Calculated properties

Q: What does PBE give for TiVCo2Si2 (P21/m) (-1% biaxial strain in the (001) plane)?
A: The calculated energy gap is 0.00 eV.

Q: What does PBEsol give for PtCoFe6 (P4/mmm) ((001) plane strained biaxially by +1%, remaining dimensions unchanged)?
A: The calculated energy gap is 0.00 eV.

Task: estimate the PBE+D3(BJ) result for ReMo2WS8 (Pmm2) (-1.5% [001] uniaxial strain).
Answer: calculated energy gap 0.00 eV

Q: What does HSE06@PBE give for hafnium orthosilicate (Cmmm) (+1.5% strain along [001], no Poisson relaxation)?
A: The calculated energy gap is 3.70 eV.
In the lab, unstrained HfSiO4 (amorphous) shows a band gap of 6.0 eV.

Task: estimate the PBEsol result for Zn4S3Se (P3m1).
Answer: calculated energy gap 1.47 eV

Task: estimate the HSE06 result for SnSi2O6 (C2).
Answer: calculated energy gap 5.05 eV

Task: estimate the LDA (VWN) result for beta-diplatinum silicide (+3.6% strain along [0001], no Poisson relaxation).
Answer: calculated energy gap 0.00 eV

Q: What does LDA give for Cu5In3O4 (Pm) (external pressure of 4.5 GPa) (remark: doubtful: so small a gap may close between the k-points)?
A: The calculated energy gap is 0.02 eV.

Q: What does PBE+D3(BJ) give for LaLuTe6 (Amm2) (+2.4% strain along [100], no Poisson relaxation)?
A: The calculated energy gap is 0.00 eV.

Task: estimate the PBE0 result for zinc blende ZnSe (under biaxial strain of +1% in the (111) plane).
Answer: calculated energy gap 2.55 eV
In the lab, unstrained ZnSe (F-43m) shows a band gap of 2.6 eV (0 K).

Task: estimate the r²SCAN result for NbTaLiCsO6 (R3m).
Answer: calculated energy gap 3.25 eV

Task: estimate the HSE06@PBE result for PbHfBa2O6 (Cmmm) (in the unit cell of Sr2HfPbO6).
Answer: calculated energy gap 2.22 eV

Task: estimate the PBEsol result for a nanosheet of In5SbSe9.
Answer: calculated energy gap 0.42 eV

Q: What does PBE give for Pb2NbZrO6 (P4/mmm) (-4.5% biaxial strain in the (001) plane, other dimensions held)?
A: The calculated energy gap is 0.00 eV.

Task: estimate the HSE06@PBE result for Cd2SSe (P3m1).
Answer: calculated energy gap 1.61 eV

Task: estimate the HSE06+D3(BJ) result for Ag2H2OSe (Pm) (+4.5% shear, axes [010] and [100]) (remark: doubtful: the step to a band edge, which was taken from another method's bands, may not hold here).
Answer: calculated energy gap 0.63 eV

Q: What does PBEsol give for a sheet of MoO3 (+3% biaxial strain in its plane)?
A: The calculated energy gap is 2.05 eV.

Task: estimate the r2SCAN+D3(BJ)-ATM result for cinnabar-type mercury(II) oxide (+0.75% [1-100] uniaxial strain).
Answer: calculated energy gap 1.68 eV
As measured, unstrained HgO (Pnma) has a band gap of 2.2 eV.

Q: What does HSE03 give for tungsten triselenide (P4/nmm)?
A: The calculated energy gap is 0.00 eV.

Task: estimate the PBEsol result for a sheet of GaTe (+1% biaxial strain in its plane).
Answer: calculated energy gap 1.46 eV

Q: What does GLLB-SC give for PbCd3S2Se2 (Pm) (in the unit cell of Cd3HgS2Se2)?
A: The calculated energy gap is 1.51 eV.

Q: What does optB88-vdW give for ZnSiSe3 (Cm) (external pressure of 1 GPa)?
A: The calculated energy gap is 0.36 eV.

Q: What does SCAN give for Bi2LaO4Br (P4/mmm)?
A: The calculated energy gap is 1.48 eV.

Q: What does rSCAN give for potassium iron trifluoride (P4/mmm) (external pressure of 1.5 GPa)?
A: The calculated energy gap is 0.00 eV.

Q: What does PBE0@PBE give for WO3 (P4/nmm)?
A: The calculated energy gap is 2.83 eV.
As measured, WO3 (P21/c) has a band gap of 2.7 eV (indirect).

Q: What does HSE06 give for Au2Na2SeTe (P4mm)?
A: The calculated energy gap is 0.18 eV.

Task: estimate the HSE06@PBE result for a nanosheet of Bi3SbTe6 (biaxially strained in plane by +1%).
Answer: calculated energy gap 1.21 eV

Task: estimate the HSE06 result for rhombohedral BFO (R3c).
Answer: calculated energy gap 3.20 eV

Task: estimate the PBEsol result for Tl2Se (P63/mmc) (at 0.5 GPa).
Answer: calculated energy gap 0.00 eV

Q: What does PBE give for Co6ZrHfB (P4mm) (under biaxial strain of -3.6% in the (100) plane)?
A: The calculated energy gap is 0.00 eV.

Task: estimate the B3LYP result for CuPt-ordered InGaSb2 (R3m) (at 1 GPa).
Answer: calculated energy gap 0.46 eV
In experiments on Ga0.5In0.5Sb (alloy, F-43m) at ambient pressure, the band gap is 0.43 eV.

Task: estimate the PBE0@PBE result for Zn3STe2 (Cm) (under biaxial strain of +3% in the (010) plane).
Answer: calculated energy gap 1.79 eV